[r2SCAN+D3(BJ)] Al2Au2Th [Cmme, no. 67], Cd at the Au position (5-fold site), 1 in 12: density of states within about 0.4 eV of the Fermi energy = 0.353 states/eV per atom
[GGA-PBE] Au3Mg2 [P-3m1, no. 164], neutral Au antisite on the Mg site, 30-atom cell: density of states within about 0.4 eV of the Fermi energy = 0.315 states/eV per atom
[rev-vdW-DF2] Se3TaTeW [P3m1, no. 156], Sb at the W position, 1 in 4: density of states within about 0.4 eV of the Fermi energy = 0.582 states/eV per atom
[rev-vdW-DF2] PtSSe [C2/m, no. 12], neutral Se vacancy, 36-atom cell: density of states within about 0.4 eV of the Fermi energy = 0.238 states/eV per atom
[GGA-PBE] C5Hf4W [R-3m, no. 166], Ti at the Hf position (site 1 of 2), 1 in 12: density of states within about 0.4 eV of the Fermi energy = 0.193 states/eV per atom
[GGA-PBEsol] As3Be2PSi2 [Pm, no. 6], Sb at the Si position (next to 2 As and 2 P), 1 in 8: density of states within about 0.4 eV of the Fermi energy = 0.115 states/eV per atom
[GGA-PBEsol] InW3 [Fm-3m]: density of states within about 0.4 eV of the Fermi energy = 0.828 states/eV per atom
[GGA-PBEsol] CuGaS2 [P4/mmm]: density of states within about 0.4 eV of the Fermi energy = 0.359 states/eV per atom